- amorphous SiO$_{2}$ film surface with an areal OH density of 4.1/nm², reaction O-[C5H13O2Si]* + HfCp2Me2 → O-Hf(C5H5)2Me* + [C5H13O2Si]Me (HfCp2Me2 = bis(cyclopentadienyl)dimethylhafnium) at a full inhibitor layer of trimethoxy(propyl)silane (bound by Si(nPr)(OMe)3 + H* → SiC5H13O2* + CH4O; 2.8 per nm²), less one molecule per cell,, in-plane cell area 1.45 nm², pressure of the gas 10 Pa: transition-state theory on HSE06-D3(BJ)//r²SCAN+rVV10 (remark: not checked against measurements; a higher saddle may lie on the way; from a constrained structure, not a true saddle; one patch of a glass that a learned potential made; the slab has a lower form; with estimated vibrations) log10 of the rate constant of the reaction from the adsorbed state in s⁻¹ (250 °C) -13.5
- a-Si$_{3}$N$_{4}$ slab terminated by NH$_{2}$ (4.3 nm⁻²) and NH (4.3 nm⁻²), reaction N-H* + HfCpCl3 → N-Hf(C5H5)Cl2* + HCl (HfCpCl3 = trichloro(cyclopentadienyl)hafnium) at a full inhibitor layer of acetic acid (bound by AcOH + NH2* → C2H3O2* + NH3; 4.3 per nm²), in-plane cell area 1.16 nm², pressure of the gas 10 Pa: transition-state theory on ωB97M-V//r²SCAN+rVV10 (remark: not checked against measurements; its edge-sharing tetrahedra may be unusually reactive; one patch of a glass that a learned potential made; the slab has a lower form; with estimated vibrations) log10 of the rate constant of the reaction from the adsorbed state in s⁻¹ (250 °C) -5.1